Calculations on CdGaSbTe [R3m, no. 160] (temperature: 300, bands: hse06, doping: 20) with Boltzmann transport at a constant relaxation time (r2SCAN's bands fitted to HSE06's, with spin-orbit coupling) yield a p-type PF_max (300 K, τ = 10 fs) of 3.6 μW/(cm K²), a best-axis power factor S²σ at optimal hole doping at room temperature for a relaxation time of 10 fs of 3.8 μW/(cm K²) and a p-type power factor anisotropy at room temperature (best-axis peak over worst-axis value at the same doping) of 1.0. With Boltzmann transport at a constant relaxation time (r2SCAN's bands fitted to HSE06's, with spin-orbit coupling), we obtain for CdPo [F-43m] a p-type PF_max (300 K, τ = 10 fs) of 3.8 μW/(cm K²), a best-axis power factor S²σ at optimal hole doping at room temperature for a relaxation time of 10 fs of 3.8 μW/(cm K²), an intrinsic (undoped) thermoelectric power at room temperature of -61 μV K⁻¹, a conductivity effective mass at a hole concentration of 10²⁰ cm⁻³ and 300 K of 0.50 mₑ, a thermopower at room temperature for hole doping of 10²⁰ cm⁻³ within the constant scattering time approximation of 80 μV K⁻¹ and a p-type power factor anisotropy at room temperature (best-axis peak over worst-axis value at the same doping) of 1.0.